[r2SCAN] sodium lithium calcium phosphide Na2Li2CaP2 (#166), -1.6% uniaxial strain along [1-100]: lowest optical phonon at the zone centre (negative if imaginary) = 132.5 cm⁻¹, mean electronic relative permittivity = 6.515, long-wavelength refractive index (mean over directions) = 2.552
[r2SCAN] Hf2MnVPt4 intermetallic (#65): density of states within about 0.2 eV of the Fermi level = 0.523 states/eV per atom, spin polarisation near the Fermi level = 11.21 %, largest spin moment on one atom = 4.082 μB
[r2SCAN+D3(BJ)] NbRu2Al (Fm-3m), +1% biaxial strain in the (001) plane: density of states within about 0.2 eV of the Fermi level = 0.046 states/eV per atom, energy relative to the unstrained cell = 4.424 meV/atom, mean in-plane stress, positive in tension = 4.877 GPa
[vdW-DF2] ordered Hg0.25Mg0.75S0.25Te0.75 (#38): volume = 34.0 Å³/atom
[PBEsol] ordered AlP0.5As0.5 (#166), +1.6% biaxial strain in the (0001) plane: density of states within about 0.2 eV of the Fermi level = 0.340 states/eV per atom, energy relative to the unstrained cell = 3.662 meV/atom, mean in-plane stress, positive in tension = 2.129 GPa
[PBEsol] TaNi6Ga (P-6m2): volume = 11.5 Å³/atom
[r2SCAN] yttrium indium copper oxide YInCu2O4 (#10): density = 5.617 g/cm³, mean distance to the nearest neighbour = 1.924 Å, mean distance from Y to its 6 nearest neighbours = 2.271 Å, mean distance from In to its 6 nearest neighbours = 2.206 Å
[r2SCAN] Y3Ru2In intermetallic (#123): volume = 22.0 Å³/atom
[HSE06] half-Heusler ScPtSb (#216): calculated smallest direct gap = 1.377 eV
[HSE06] MnPbF6 (P-1), on the lattice of MnSnF6: calculated band gap = 4.13 eV
[r2SCAN+SOC] potassium gold chloride K2AuCl4 (#123): volume = 29.6 Å³/atom
[PET-MAD-S 1.6 (machine-learned potential)] GaAl2N3 (Imm2), at 6 GPa: volume = 10.4 Å³/atom
[LMBJ] barium tin lead oxide Ba2SnPbO6 (#12), -2% uniaxial strain along [100]: calculated band gap = 1.48 eV
[HSE12s] yttrium bismuth oxide Y3BiO (#221): volume = 21.9 Å³/atom
[HSE06] ordered Sc0.5Al0.5N (#166), at 8 GPa: calculated band gap = 1.79 eV
[PBEsol] YAgSn2S4 (P2/m), -1% uniaxial strain along [001] (remark: doubtful): mean electronic relative permittivity = 13.55, long-wavelength refractive index (mean over directions) = 3.682
[BEEF-vdW] PtPdAgGa intermetallic (#35): density of states within about 0.4 eV of the Fermi level = 0.300 states/eV per atom
[PBEsol] K5AuBr4 (C2/m): mean electronic relative permittivity = 2.868, long-wavelength refractive index (mean over directions) = 1.693
[HSE06] Mg3PCl3 (#221): calculated band gap = 3.31 eV
[OFR2] tantalum titanium carbide TaTi2C (#194): density of states within about 0.2 eV of the Fermi level = 0.909 states/eV per atom
[v2-sregTM] ordered Mg0.5Cd0.25Zn0.25O (#166): mean electron effective mass = 0.27 m_e
[PET-OMat-S (machine-learned potential)] MnCoNiIn intermetallic (#216) (remark: without LO-TO splitting): highest zone-center phonon frequency = 232 cm-1
[LDA] Zr2PSeS (#10) (remark: doubtful: it includes the strain energy of another functional's geometry): formation energy = -1.49 eV/atom
[PBEsol] ordered ZnI0.5Br1.5 (#115) (remark: without LO-TO splitting): highest zone-center phonon frequency = 152 cm-1
[HSE06] In2Ga5P4As3 (#8): volume = 22.9 Å³/atom
[PET-OMat-S+D3(BJ) (machine-learned potential)] β-mercury sulfide (#216): mean lattice thermal conductivity at 300 K = 1.407 W/(m K), mean lattice thermal conductivity at 300 K with a single isotope of each element = 1.410 W/(m K)
[GW (G₀W₀@HSE06)] potassium thallium sulfide KTlS (#156): calculated band gap = 2.78 eV
[r2SCAN] Pt5Cu (P4/mmm), on the lattice of Au5Cu: phonon-limited resistivity at 300 K = 30.4 μΩ cm
[PBEsol] ordered Mg0.8Zn0.2Se (#87): formation energy = -1.08 eV/atom
[RPA@r2SCAN] barium aluminum fluoride BaAlF6 (#225): formation energy = -3.30 eV/atom
[OFR2] strontium magnesium nitride SrMg2N2 (#164), -0.75% uniaxial strain along [1-100]: energy relative to the unstrained cell = 0.451 meV/atom, uniaxial stress, positive in tension = -1.335 GPa
[r2SCAN] CuAu5As2 (I4/mmm): highest zone-centre vibration of the computed cell = 298.4 cm⁻¹